Computed values

At the r2SCAN+rVV10 level, one H2 molecule in vitreous Si<sub>3</sub>N<sub>4</sub> (most favorable site in one cell, center to nearest glass atom 2.68 Å before insertion, shortest contact after insertion 2.50 Å for H–N, no thermal motion) (remark: a learned potential made the glass; for the intact gas, which may also react with the glass) shows a rigid-host harmonic ω<sub>max</sub> of the guest of 4340 cm⁻¹, a 2nd highest harmonic frequency of the guest (host atoms fixed) of 520 cm⁻¹, a 3rd highest harmonic eigenfrequency of the guest with the glass immobilised of 490 cm⁻¹, a guest harm. vib. freq. (4th highest, glass fixed) of 420 cm⁻¹, a guest harm. vib. freq. (5th highest, glass fixed) of 390 cm⁻¹ and a guest harm. vib. freq. (6th highest, glass fixed) of 370 cm⁻¹. At the r2SCAN+rVV10 level, one CH4 molecule in amorphous SiBCN with 8 at.% H (Si<sub>28</sub>B<sub>24</sub>N<sub>54</sub>C<sub>8</sub>H<sub>10</sub> model) (one cell's permeation bottleneck, transition state, inside a 7 Si/2 B/9 N ring, center 1.58 Å from the nearest original glass atom position, tightest contact 1.57 Å from H to H) (remark: the glass is a bond-switching model; for the intact gas, which may also react with the glass) shows a rigid-host harmonic ω<sub>max</sub> of the guest of 3200 cm⁻¹, a 2nd highest harmonic frequency of the guest (host atoms fixed) of 3180 cm⁻¹, a 3rd highest harmonic eigenfrequency of the guest with the glass immobilised of 3070 cm⁻¹, a guest harm. vib. freq. (4th highest, glass fixed) of 3000 cm⁻¹, a guest harm. vib. freq. (5th highest, glass fixed) of 1580 cm⁻¹ and a guest harm. vib. freq. (6th highest, glass fixed) of 1520 cm⁻¹. At the r2SCAN+rVV10 level, one H2O molecule in hydrogenated amorphous carbon (a-C:H, 36 at.% H, C<sub>96</sub>H<sub>54</sub> cell) (at rest in the lowest-energy site of one cell, centered 2.38 Å from the nearest atom of the pristine glass, shortest H–H contact 2.19 Å) (remark: the glass is a bond-switching model; for the intact gas, which may also react with the glass) shows a rigid-host harmonic ω<sub>max</sub> of the guest of 3780 cm⁻¹, a 2nd highest harmonic frequency of the guest (host atoms fixed) of 3620 cm⁻¹, a 3rd highest harmonic eigenfrequency of the guest with the glass immobilised of 1600 cm⁻¹, a guest harm. vib. freq. (4th highest, glass fixed) of 530 cm⁻¹, a guest harm. vib. freq. (5th highest, glass fixed) of 370 cm⁻¹ and a guest harm. vib. freq. (6th highest, glass fixed) of 190 cm⁻¹. At the r2SCAN+rVV10 level, one CO2 molecule in amorphous SiOCN with 11 at.% H (Si<sub>40</sub>O<sub>40</sub>N<sub>18</sub>C<sub>10</sub>H<sub>14</sub> model) (at one cell's bottleneck, in a ring of 11 Si, 1 C, 3 N and 7 O atoms, centred 2.17 Å from the nearest atom of the undisturbed glass, closest contact C to H 2.32 Å, at the transition state) (remark: the glass is a bond-switching model; for the intact gas, which may also react with the glass) shows a guest harm. vib. freq. (7th highest, glass fixed) of 140 cm⁻¹ and a guest harm. vib. freq. (8th highest, glass fixed) of 120 cm⁻¹.